Calculated properties

Task: estimate the PET-OMat-S (machine-learned potential) result for CrPt3As2 (chromium platinum arsenide) in Ibam (remark: not the ground state).
Answer: lowest q = 0 optical phonon frequency ν_opt (minus sign if imaginary) -27.78 1/cm

Q: What does PET-OMat-S (machine-learned potential) give for CaPb4Se5 (calcium lead selenide) in I4/m?
A: The lowest q = 0 optical phonon frequency ν_opt (minus sign if imaginary) is 42.15 1/cm.

Task: estimate the PET-MAD-S 1.6 (machine-learned potential) result for AuAlSnSe4 (gold aluminum tin selenide) in I-4.
Answer: lowest q = 0 optical phonon frequency ν_opt (minus sign if imaginary) 14.60 1/cm

Q: What does rVV10 give for C20H8N2S4 in P21 (at 4.5 GPa)?
A: The lowest q = 0 optical phonon frequency ν_opt (minus sign if imaginary) is 21.11 1/cm.

Q: What does SevenNet-0 (machine-learned potential) give for VMoPt8 intermetallic in P4/m?
A: The lowest q = 0 optical phonon frequency ν_opt (minus sign if imaginary) is 64.28 1/cm.

Task: estimate the rVV10 result for C8H18N2Te4 in C2/m (at 1 GPa).
Answer: lowest q = 0 optical phonon frequency ν_opt (minus sign if imaginary) -53.87 1/cm

Task: estimate the HSE06 result for L12 TiPd3 in Pm-3m ((111) biaxial strain, ε = -1.2%).
Answer: lowest q = 0 optical phonon frequency ν_opt (minus sign if imaginary) 125.8 1/cm

Q: What does vdW-DF3-opt1 give for KNbS3 (potassium niobium sulfide) in Amm2?
A: The lowest q = 0 optical phonon frequency ν_opt (minus sign if imaginary) is 80.23 1/cm.

Q: What does PET-OMat-S (machine-learned potential) give for Rh2CoCuAl4 in R-3m?
A: The lowest q = 0 optical phonon frequency ν_opt (minus sign if imaginary) is 103.2 1/cm.

Q: What does SevenNet-l3i5 (machine-learned potential) give for HfTiZr2Co2Si6 in Cm (remark: doubtful: it relaxed to a cell whose proportions differ from the given one's by over 8%)?
A: The lowest q = 0 optical phonon frequency ν_opt (minus sign if imaginary) is -67.19 1/cm.

Q: What does PET-OMat-S (machine-learned potential) give for Ti2W2N3 (titanium tungsten nitride) in I4/mmm?
A: The lowest q = 0 optical phonon frequency ν_opt (minus sign if imaginary) is 76.03 1/cm.

Q: What does PBEsol give for Sc2MnFeIr2Al2 in P-4m2?
A: The lowest q = 0 optical phonon frequency ν_opt (minus sign if imaginary) is 90.84 1/cm.